Computed values

Compound; System; Theory; Remark; Result
hydroxylated β-Ga₂O₃(010) surface (5.8 terminal OH nm⁻², 5.8 bridging OH nm⁻²); reaction OH* + AcOH → OAc* + H2O (surface group's replacement), A = 1.37 nm² per surface cell; r2SCAN+rVV10; -; "Bader charge of reacting Ga (TS) 2.05 e; Bader charge of reacting H (TS) 0.65 e"
GaN(10-10) (clean surface); "etch step (*N)2(*NH)GaF → the surface without it + GaF(g) (GaF leaving; once the site has reacted with 1 HF), simulation cell of 0.99 nm²"; r2SCAN+rVV10; "it's only for a move to another site; the saddle may be that of another motion; charges from the smooth valence density"; QTAIM charge of the reacting Ga atom in the transition state 1.70 e
GaAs(110) clean surface; "reaction Sb(CH3)3(g) → Sb(CH3)2* + CH3* (dissociative adsorption; Sb(CH3)2 goes to the As atom and CH3 to the Ga atom) at two top atoms that face each other across a trough (bare Ga and bare As), A = 1.35 nm² per surface cell"; r2SCAN+rVV10; -; "Bader charge of reacting Ga (TS) 0.84 e; Bader charge of reacting As (TS) -0.71 e; Bader charge of reacting Sb (TS) 1.08 e; Bader charge of reacting C (TS) -0.46 e"